Simulation summary

Task: estimate the HSE06 hybrid DFT result for RhIr2 (space group C2/m).
Answer: calculated band gap Eg 0.00 eV

Task: estimate the r2SCAN meta-GGA result for In6IrO12 (space group No. 148).
Answer: bulk modulus B 170 GPa